Simulation summary

formula & symmetry & system & method & ⁶⁹Ga nuclear quadrupole coupling eQV_zz/h [MHz] & Voronoi spin population of the atom [electrons] \\
\hline
wurtzite GaN & P63mc & B on Ga's site next to Ca on Ga's site, charge 0, spin 1/2, about Cs symmetry, nucleus: Ga with 4 N at 1.93 to 1.96 Å, 1.96 Å from the atom with the most spin & PBEsol on HSE06 geometries & 9.34 & 0.000 \\